An O atom (bonded to 3 In and 1 Zn; 2.98 Å from the defect) at an O vacancy holding one H (charge +1; as H on metal; the missing O was bonded to 1 In and 3 Zn; nearest metals Zn at 1.9 Å, Zn at 2.0 Å, In at 2.4 Å, Zn at 2.8 Å and Zn at 3.1 Å) in a-InZnO (In:Zn = 1:5) was studied in r2SCAN (remark: not checked against measurements; a learned potential made the glass; without the cell's charged background, about 0.2 eV higher per unit of positive charge; with the core hole its sign may differ), where its initial-state chemical shift of the O 1s binding energy from its mean in the defect-free film equals 0.07 eV and its O 1s BE shift (initial state only, same atom, defective minus pristine) equals 0.08 eV.
Within r2SCAN, an O atom (bonded to 4 In; 3.19 Å from the defect) at an O vacancy holding two H (charge 0; as two H on metals; the missing O was bonded to 4 In; nearest metals In at 2.1 Å, In at 2.2 Å, In at 2.6 Å, In at 2.6 Å and In at 3.5 Å) in a-InGaO (In:Ga = 2:1) (remark: not checked against measurements; a learned potential made the glass; with the core hole its sign may differ) is found to have an initial-state chemical shift of the O 1s binding energy from its mean in the defect-free film of 0.60 eV and an O 1s BE shift (initial state only, same atom, defective minus pristine) of 0.09 eV.